Task: estimate the PBE0-D3(BJ)/SMD//B3LYP-D4 result for the aqueous cleavage of the Si-Si bond of Si(OH)-Si at a corner of a ten-atom cage cut from silicon and capped with H, as on a (111) face (a cluster model of silicon) by acid hydrolysis with H3O⁺ (3 further explicit waters, etchant at 1 mol/L, direct path with no adduct) (remark: this method missed its lab check; probably too high, as the hydronium must stay beside the bond).
Answer: Gibbs energy of activation at 25 °C taken as the largest increase from the reactants or any preceding minimum 155.7 kJ mol⁻¹ and decadic logarithm of the Eyring–Polanyi rate per bond in s⁻¹ at 25 °C with etchant at 1 mol dm⁻³ -14.5